First-principles data

| crystal | space group | system | theory | remark | result |
|---|---|---|---|---|---|
| Al5Mo | #167 | Mo-on-Al antisite (Mo_Al), Wyckoff multiplicity 12, site symmetry 3. | RPBE + dilute-defect thermodynamics | not checked against measurements | apparent defect formation energy at 300 °C, stoichiometric composition 2.21 eV; apparent defect formation energy at 300 °C, 0.2 at.% excess Al 2.99 eV; apparent defect formation energy at 300 °C, 0.2 at.% excess Mo 0.00 eV |
| non-crystalline Al2O3 with 7.2 surface OH groups per square nanometer | - | reaction [C6H6N]* + MoOF4 → F* + [C6H6N]MoOF3 at a full inhibitor layer of aniline (bound by aniline + OH* → C6H6N* + H2O; 4.5 per nm²), 1.11 nm² supercell, gas pressure 10 Pa | transition-state theory on HSE06-D3(BJ)//r²SCAN+rVV10 | not checked against measurements; from a constrained structure, not a true saddle; one patch of a glass that a learned potential made; the slab has a lower form; the top may be a constrained point on the way into the layer; with estimated vibrations | Arrhenius Ea of the reaction from the adsorbed state at 400 °C 0.87 eV; lg(k/s⁻¹) for the reaction starting from the adsorbed state, 400 °C 5.7; log10 of the reactive sticking probability at 400 °C -8.8 |